crystal  space group  system  method  remark  result
Ba2Cu2CoO2SeS  Cmmm  -  HSE06  doubtful: it includes the strain energy of another functional's geometry  formation energy -1.51 eV per atom
orthorhombic ZrSSe  Pmn2_1, no. 31  two-dimensional (2D) nanosheet, 3-layer slab  HSE06+D3  -  mean distance to the nearest neighbour 2.592 Å; height between the outermost atoms 15.80 Å; mean spacing of the layers 6.305 Å
UCaO4  R-3m  neutral U vacancy, 24-atom cell  r2SCAN  -  net spin moment of the cell 6 μB; largest spin moment on one atom 0.841 μB
orthorhombic Sn2Ni4Lu3La  Amm2, no. 38  -  r2SCAN  -  computed band gap 0.00 eV